DFT results

Task: estimate the r2SCAN-D4//ωB97X-D3(BJ) result for the SrI⁻ + I dissociation channel of electron attachment to an isolated SrI2 molecule (remark: not checked against measurements).
Answer: 0 K thermochemical limit for the reaction 2.59 eV

Q: What does LDA on r2SCAN+rVV10 geometries give for the 180° domain wall on (100) in polar orthorhombic (Pca21) Hf0.5Zr0.5O2 (with the tetragonal pattern kept and the polar layers shifted by half a cell, cations ordered in planes that alternate along c, at -1% biaxial strain across the polar axis) (remark: not checked against measurements)?
A: The domain wall formation energy per unit area is 510.2 mJ/m² and the energy barrier for collective wall migration by one step (O remains in its cation tetrahedron) is 2.5 mJ/m².

Q: What does DFT-HSE06 give for a F–H defect pair (F_{O}–H_{i}) in monoclinic zirconia (charge +1, spin 1/2, on the O site with 3 Zr at a mean 2.09 Å, about C1 symmetry, nucleus: Zr with 7 O at 2.07 to 2.31 Å, 3.31 Å from the atom with the most spin) (remark: hardly checked against measurements for such a metal; this charge is never the stable one; much of the isotropic part may be the PAW potential's error; the isotropic part is numerically unsure by about 3 MHz; the orbital term is left out, and may be large; the isotropic part lacks core polarization)?
A: The A(⁹¹Zr) principal value (smallest in magnitude) is 6.44 MHz, the A(⁹¹Zr) principal value (middle in magnitude) is 9.93 MHz and the largest-magnitude principal value of the ⁹¹Zr hyperfine tensor is 12.6 MHz.

Q: What does DD-r2SCAN give for Hf-site Tc in m-HfO2 (energetically preferred configuration in each charge state) (remark: not checked against measurements)?
A: The relaxation volume ΔV_rel of the +1 charge state, Fermi energy at the valence band edge is -6.5 Å^3 and the relaxation volume at charge +1, Fermi level at the bottom of the conduction band is -5.3 Å^3.

Task: estimate the ωB97M-V//ωB97X-D3(BJ) result for gaseous ZnH(NH2) (name: amidohydridozinc) (remark: not checked against measurements; more diffuse functions might bind the anion more; the ion is at best metastable).
Answer: EA_adiab -0.42 eV and vertical electron detachment energy of the anion 0.18 eV

Q: What does ωB97M-V/SMD//B3LYP-D4 with 12 explicit outer waters plus a DLPNO-CCSD(T) correction found without them give for [SnF3(H2O)3]+ + F- = [SnF4(H2O)2] + H2O (aqueous) (remark: the same calculation in ωB97M-V/SMD missed its lab check; the method's mean absolute error on like measurements is 2.3 log units)?
A: The common logarithm of the equilibrium binding constant at 25 °C is 6.8.

Q: What does DFT-r2SCAN give for LiPdIn2 (Fm-3m) (remark: not checked against measurements)?
A: The Drude plasma frequency squared, (ħω_p,D)² is 49.3 eV².

Task: estimate the HSE06 on r2SCAN geometries result for a metal with a share of the trapped electrons at interstitial H (charge -1; with two electrons trapped on metals) in amorphous Ga-Zn-O with Ga:Zn = 1:1 (remark: such values missed their lab check; a learned potential made the glass; some sites may ionize in a larger cell; most sites include a lasting rearrangement of the glass; most sites are probably less stable than at charge +1).
Answer: maximum absolute ⁷¹Ga quadrupolar coupling constant C_Q among 6 sites where that atom is Ga 40.2 MHz and ⁷¹Ga NMR C_Q magnitude spread (1σ, 6 sites where that atom is Ga) 7.2 MHz